Computed values

Compound & Theory & Remark & log₁₀ of the charge carried by compensating defects in e per cm³ \\
\hline
MoTe2 with 10^20.51 niobium dopant atoms per cubic centimetre, synthesized at 800 °C with the anion share set to 0.35 & our DFT code (r2SCAN) & an upper limit & 12 \\
4H-SiC:Ga ([Ga] = 10^17.4 cm⁻³, growth temperature 1525 °C, anion share 1) & our DFT code (r2SCAN) & an upper limit & 12 \\
crystal of germanium grown at 850 °C with aluminum impurities at a density of 10^20.07 cm⁻³ & VASP (PBEsol) & an upper limit & 12 \\
SnSe doped to 10^19.03 cm⁻³ with sodium, grown at 380 °C in 10^−2 bar of hydrogen with the anion chemical potential a fraction 1 of the way from the anion-poor to the anion-rich limit, and subsequently annealed at 250 °C & VASP (PBEsol) & an upper limit & 12 \\